crystal  system  theory  remark  A_iso(¹³⁹La) [MHz]  anisotropic HF constant b of ¹³⁹La (defined by A∥ = a + 2b) [MHz]
hexagonal La2O3  N atom occupying an O lattice site, charge 0, spin 1/2, on the O site with 6 La at a mean 2.73 Å, about D3d symmetry, nucleus: La with 7 O at 2.36 to 2.74 Å, 4.78 Å from the atom with the most spin, mean of 6 alike  DD-PBE0 on HSE06 geometries  the isotropic part lacks core polarization  0.53  0.22